First-principles data

[transition-state theory on rev-vdW-DF2 on r2SCAN+rVV10 geometries] one F atom on free-standing monolayer h-BN with a single N vacancy, the relaxed defect's two sides differ, and one is called the upper (remark: not checked against measurements; only between two bound sites, not for getting free; leaving the opening costs more; rough, by a factor of ten or more; no tunnelling): log10(k / s⁻¹) for passage through the sheet from the landing site on approach from above, 25 °C = -49.5, log10(k / s⁻¹) for passage through the sheet from the landing site on approach from above, 400 °C = -14.8
[r2SCAN+rVV10] freestanding ZrO₂ membrane with (1̄11) faces and 6 cation layers, derived from the monoclinic P21/c polymorph, bare slab, 2 Dy_Zr + 1 V_O per 44 Å² cell, Dy in the 2nd cation layer (remark: not checked against measurements; includes a move of the O vacancy to the surface): solution energy per Dy, taking up bixbyite Dy₂O₃ and giving off monoclinic ZrO₂ = 0.130 eV per Dy, doping-induced shift of the dopant-side vacuum level relative to the far-side vacuum level = -0.40 eV
[r2SCAN with HSE06 band edges] HfZrO4 (space group Cmmm), interstitial Pd (remark: a lower state may be missing; less sure for a partly filled d or f shell; a charge may not be stable; the host's gap may be too narrow): E(2+/1+) - E_VBM = 2.60 eV, E_CBM - E(2+/1+) = 2.70 eV, E(1+/0) - E_VBM = 2.80 eV, E_CBM - E(1+/0) = 2.50 eV
[TASK] interstitial-type C defect near the boundary of non-crystalline HfO₂ on non-crystalline InGaZn₄O₇, 6.0 Å into the amorphous InGaZn4O7 from interface 2, bonded to 3 O at charge +4 (remark: one site in one model; shallow levels aren't counted; includes a wider rearrangement of the stack): thermodynamically stable charge state for all Fermi levels in the gap of amorphous InGaZn₄O₇ = 4 e
[DFT (r2SCAN)] Au (space group Fm-3m), in shear on (111) along [1-10], other stresses relaxed: relative change in shear-plane spacing at 9.4% shear strain = 1.1 %, relative change in shear-plane spacing at 10.5% shear strain = 1.4 %, relative change in shear-plane spacing at 14% shear strain = 2.2 %
[PBEsol at r2SCAN's lattice] wurtzite AlN (space group P63mc), B on Al's site next to interstitial N, charge +3, Cs symmetry (remark: the structure may be metastable in r2SCAN): d_min(N–N) at the defect = 1.303 Å, average distance between the defect B atom and 3 neighboring N atoms = 1.461 Å
[DFT (r2SCAN)] bixbyite In2O3 (space group Ia-3), Al on In's site next to N on O's site, charge 0, C1 symmetry, atom: the defect's N, with 1 Al, 3 In and 2 O as neighbours: ωE (stiffest axis, all other atoms clamped) = 578 1/cm, ν̃_E (intermediate-stiffness axis, all other atoms fixed) = 441 1/cm, lowest principal Einstein frequency of the atom with the rest of the lattice held fixed = 382 1/cm
[rev-vdW-DF2] CH₂CH₂CH₂CH₂CH ring adsorbed on Rh(100) (remark: some starts fell apart, so it may be short-lived): d(C_ads–Rh_surf), shortest = 2.10 Å, d(H_ads–Rh_surf), shortest = 1.97 Å, longest C-C bond length in the adsorbate = 1.55 Å, length of the C–H bond in the adsorbed state = 1.14 Å
[harmonic transition-state theory on rev-vdW-DF2] ALD surface step HCOOH* + F* → HCOO* + HF* on Ru(0001) with 11.8 nm⁻² of preadsorbed F, cell cross-section 1.02 nm^2 (remark: this method missed its lab check on clean surfaces' barriers; only an estimate, as no saddle converged): log₁₀(k1/s⁻¹), forward step, per site with θ = 1 for each adsorbed reactant, T = 200 °C = 1.4, log₁₀(k1/s⁻¹), forward step, per site with θ = 1 for each adsorbed reactant, T = 300 °C = 3.4, log₁₀(k1/s⁻¹), forward step, per site with θ = 1 for each adsorbed reactant, T = 400 °C = 4.8
[HSE06 on r2SCAN geometries] GaP (gallium(III) phosphide) (space group #216), As dopant on the Ga sublattice at the P-core Lomer dislocation (pure edge), Burgers vector 1/2⟨110⟩, line along ⟨110⟩, glide plane (001), core structure: 5/7 ring, one defect per 15.4 Å of line (remark: the same calculation in r2SCAN missed its lab check in Si; may be much too strong, as the cell's other dislocations add to the shear; the crystal between the cell's cores is strongly sheared): binding energy to the dislocation (positive = attractive) at a Fermi level 0.37 eV above the VBM = 0.18 eV, binding energy to the dislocation (positive = attractive) at a Fermi level 1.59 eV above the VBM = 1.39 eV
[hybrid DFT (HSE06)] Ga₃AlP₄ (space group #215), Ir at the Ga position (Ir_Ga), atomically ordered alloy, each species in equilibrium with its pure elemental phase (remark: a hybrid suits this metal reservoir poorly; not checked against measurements): formation energy in the +2 charge state with the Fermi level at the valence band maximum = 1.09 eV, formation energy in the -1 charge state with the Fermi level at the valence band maximum = 3.28 eV, formation energy in the -2 charge state with the Fermi level at the valence band maximum = 5.39 eV
[DFT (r2SCAN)] zircon-type hafnium orthosilicate, Si–vacancy defect pair (Si_Hf–V_Hf), charge -4, C2 symmetry, atom: the defect's Si, with 4 O as neighbours: ωE (stiffest axis, all other atoms clamped) = 762 1/cm, ν̃_E (intermediate-stiffness axis, all other atoms fixed) = 652 1/cm, lowest principal Einstein frequency of the atom with the rest of the lattice held fixed = 555 1/cm
[RPBE//r2SCAN+rVV10] bare Pt(111), reaction F* + SiMe3* → SiMe3F (ligand's removal by a reducing agent's fragment; following SiMe3F → SiMe3* + F*; the grafted Si is bonded to one Pt of the surface), 1.07 nm² cell (remark: not checked against measurements; its electronic state is in doubt): forward reaction barrier, Ea,fwd = 0.47 eV, Ea,rev (from adsorbed products) = 1.83 eV, energetic span δE, max(Ej − Ei) with state j after state i, desorption included = 0.47 eV
[DFT (PBEsol)] anatase polymorph of TiO₂ with 1 Mg and 2 Sb incorporated substitutionally at Ti sites for every 16 formula units, relaxed to zero stress, lowest-energy configuration sampled, SG C2 (remark: not checked against measurements): lowest optical phonon frequency ω(Γ) for the 48-atom cell with no LO-TO correction = 66 1/cm, max. optical phonon freq. at Γ (48-atom cell, no NAC) = 840 1/cm
[DFT (r2SCAN)] tetragonal PTO, Sc at the Pb position (Sc_Pb): d_min(Sc–O), q = +1 = 2.10 Å, off-centre displacement of the Sc atom at charge +1 = 0.50 Å, d_min(Sc–O), q = 0 = 2.10 Å, off-centre displacement of the Sc atom at charge 0 = 0.50 Å
[hybrid DFT (HSE06)] monoclinic hafnia, Ti–Y defect pair (Ti_Hf–Y_Hf), global-minimum configuration found for each charge state (remark: the pair may not be bound; the supercell may bias an open shell's anisotropy; not checked against measurements): ε(-1/-2) − E_VBM at ΔV/V = -1.5% (hydrostatic) = 4.133 eV, ε(-1/-2) − E_VBM at ΔV/V = +1.5% (hydrostatic) = 3.999 eV, (-1/-2) charge transition level above the VBM at -2% biaxial strain in the (001) plane = 4.321 eV, (-1/-2) charge transition level above the VBM at +2% biaxial strain in the (001) plane = 3.862 eV, defect level E(-1/-2) − Ev, uniaxially stressed along [100] to -1% strain = 4.113 eV, defect level E(-1/-2) − Ev, uniaxially stressed along [100] to +1% strain = 3.998 eV
[RPBE//r2SCAN+rVV10] LaF₃(0001), ligand transfer F* + AlCl(CH3)2 → Cl* + AlF(CH3)2, which hands Cl to a top La atom (originally bonded to 9 F; already with 2 Cl in place of as many F), 1.33 nm^2 surface supercell (remark: r2SCAN+rVV10 missed its lab check on barriers; a higher saddle may lie on the way; a lower path may exist; the saddle may be that of another motion): activation barrier relative to the adsorbed state = 0.50 eV, transition-state energy relative to the separated reactants = -0.03 eV, reverse activation barrier relative to the adsorbed products = 0.73 eV
[hybrid DFT (HSE06)] wz-ZnO with In and compensating vacancies on 8.33% and 4.17% of the cation lattice sites, respectively, unstressed single-domain crystal, disorder represented by a single Zn₄₂In₄O₄₈ quasirandom cell (remark: the same calculation in r2SCAN+rVV10 missed its lab check): piezo coefficient d33 = 23.8 pm/V, piezo coefficient d31 = -8.7 pm/V, piezo coefficient d15 = -9.4 pm/V, effective d33,f of a film clamped by its substrate, along c = 13.51 pm/V
[r2SCAN+rVV10 + harmonic transition-state theory on rescaled rev-vdW-DF2 geometries and vibrations] inward diffusion of O at the N-terminated ε-TaN(101̄1) surface, most weakly bound atom of a 9.5 atoms/nm² O adlayer (8 per cell), the rest remaining adsorbed, from its most stable subsurface site within 2.15 Å of the surface to its most stable site at a depth of 2.15–4.3 Å (remark: not checked against measurements; the layer reconstructs the surface, and other reconstructions may be lower; a whole plane shifted sideways, so it may depend on the slab's size; the saddle leads to a state with a displaced host atom): log₁₀(k/s⁻¹) at 200 °C = -13.7, log₁₀(k/s⁻¹) at 300 °C = -9.0, log₁₀(k/s⁻¹) at 400 °C = -5.8
[DFT (PBEsol)] Zn at the Σ19 (331)[1-10] symmetric tilt grain boundary in fcc Cu, 0.9 solute atoms per nm² (remark: the same calculation in r2SCAN missed its lab check): energy change on moving the solute from its most stable bulk Cu site to the most stable segregation site (negative if bound) = -0.08 eV
[CCSD(T)//ωB97X-D3(BJ)] gas-phase dissociative ionization e⁻ + InCl2(NMe3) → InCl(NMe3) + Cl⁺ + 2 e⁻ (remark: not checked against measurements): 0 K thermochemical limit for the reaction = 15.26 eV
[r2SCAN-D4//ωB97X-D3(BJ)] reactant complex of the gas-phase protolysis Cu(hfac)(cod) + CH3OH → Cu(CH3O)(cod) + Hhfac, singlet; Hhfac: hexafluoroacetylacetone (enol), cod: 1,5-cyclooctadiene, hfac: hexafluoroacetylacetonate (remark: not checked against measurements): H − H(separated reactants) at 298 K = -30.5 kJ mol⁻¹
[DFT (r2SCAN)] a-GaZnO (Ga:Zn = 5:1), Ga atom (neighbours O at 1.79, 1.83, 1.89 and 1.89 Å; nearest metal Ga at 3.00 Å; 4.53 Å from the defect) at an O vacancy with one H 2.2 Å away (charge 0; as H on metal; the missing O was bonded to 2 Ga and 1 Zn; the metals nearest to the vacant site are Ga at 1.8 Å, Ga at 2.0 Å, Zn at 2.4 Å, Ga at 3.1 Å and Ga at 3.1 Å) (remark: a learned potential made the glass; this form is never the stable one in HSE06): l = 0 component of the spin population in the atom's PAW augmentation sphere = 0.003 electrons, spin-up minus spin-down p occupancy of the atom's PAW sphere = 0.004 electrons, on-site d spin population (PAW sphere) = 0.001 electrons
[DD-r2SCAN] sphalerite-type cadmium telluride, F–vacancy defect pair (F_Te–V_Cd), global-minimum configuration found for each charge state (remark: not checked against measurements): E(1+/1-) - E_VBM = 0.35 eV, pressure derivative of the (+1/-1) level position above the valence-band maximum = -74 meV/GPa, pressure coefficient of the (+1/-1) transition level relative to the conduction band, as depth below the CBM = 157 meV/GPa
[rev-vdW-DF2] (CH₃)₃CNH₂(ads) → (CH₃)₃CNH(ads) + H(ads) on Mo(110) at a CO precoverage of 10.7 nm⁻², cell cross-section 1.12 nm^2 (remark: this method missed its lab check on clean surfaces' barriers): ETS − EIS, with the adsorbed reactant as initial state = 1.26 eV, transition-state energy relative to the gas-phase reactant = 0.87 eV
[RPBE on rescaled rev-vdW-DF2 geometries] Mg in place of one Ni atom 2.0 Å below the ferromagnetic Ni(111) surface (remark: the same calculation in rev-vdW-DF2 missed its lab check on pure metals): substitution energy of Mg for Ni relative to solid Mg and ferromagnetic bulk Ni = -0.21 eV, segregation energy E_seg with respect to the same type of site at a depth of 4.0 Å (negative if this site is favoured) = -0.14 eV
[r2SCAN with a full core hole] amorphous Ga-Zn oxide (Ga:Zn = 1:5), O atom (neighbours Zn at 1.96 Å (which has 4 O), Zn at 1.97 Å (4 O), Zn at 2.04 Å (4 O), Zn at 2.05 Å (4 O)), defect-free, quenched sample 6, 1 eV broadening, energy scale calibrated to ZnO's measured peak (remark: not checked against measurements; a learned potential made the glass): O K-edge absorption intensity at the top of peak 1 of 3 (as a cross section) = 1.21 Mb, peak absorption cross section at the oxygen K edge (2nd peak out of 3) = 0.47 Mb, photoabsorption cross-section σ at the 3rd of 3 O K-edge peaks = 0.56 Mb
[r2SCAN molecular dynamics] uncovered W(110) substrate, one impact of a neutral 35 eV Ar atom, θi = 0° from the normal, aim point 0.1 Å off the center of the widest top-layer gap, impact parameter b = 1.57 Å (top W) and 1.73 Å (top W), T_slab = 0 K, depth = 0 at the topmost host atom, positive downward (remark: one trajectory, not a mean): kinetic energy of the substrate at t = 1 fs = 0.00 eV, kinetic energy of the substrate at t = 6 fs = 0.00 eV, kinetic energy of the substrate at t = 11 fs = 0.00 eV, kinetic energy of the substrate at t = 16.1 fs = 0.00 eV, kinetic energy of the substrate at t = 21.3 fs = 0.03 eV, kinetic energy of the substrate at t = 27.2 fs = 0.58 eV
[harmonic transition-state theory on rev-vdW-DF2] H₂O(ads) → OH(ads) + H(ads) on Ir(111) at a PF₃ precoverage of 2.9 nm⁻², cell cross-section 1.03 nm^2 (remark: this method missed its lab check on clean surfaces' barriers; any barrier to entering the layer is left out): log10 of the reactive sticking probability at 300 °C, assuming no blocking by the layer = -4.7
[harmonic transition-state theory on r2SCAN+rVV10//rev-vdW-DF2] reaction H₂* → 2 H* on Cl-precovered (11.4 nm⁻²), Al-terminated Al₃Ti(110), cell cross-section 1.4 nm^2 (remark: the same calculation in rev-vdW-DF2 missed its lab check on clean surfaces' barriers; the layer has a lower arrangement that the search missed; the barrier may be far too high, as the path may not begin at the reactant's lowest pose; the surface itself rearranges; may include a further rebuilding of the surface; a lower path may have been missed; DFT didn't follow the whole path): log10 of the reactive sticking probability at 300 °C, assuming no blocking by the layer = -6.8
[r2SCAN+rVV10] rearranged model of free-OH-bearing amorphous SiO₂ with HF adsorbed at an areal density of 1.4 nm⁻², 1.45 nm^2 surface supercell (remark: a rebuilt layer, which a real surface needn't reach; one patch of a glass that a learned potential made): mean Bader charge per added fluorine atom bonded to 1 Si = -0.86 e, d(F-Si), mean for added F bonded to 1 Si = 1.568 Å
[HSE06 on r2SCAN geometries] a-InGaZnO (In:Ga:Zn = 1:3:2), O atom (bonded to 2 In, 1 Ga and 1 Zn; 3.40 Å from the defect) at an O vacancy (charge 0; the missing O was bonded to 1 In and 2 Zn; nearest metals Zn at 1.8 Å, In at 1.8 Å, Zn at 1.8 Å, In at 3.4 Å and In at 3.4 Å) (remark: such values missed their lab check; a learned potential made the glass): C_Q(¹⁷O) = -2.46 MHz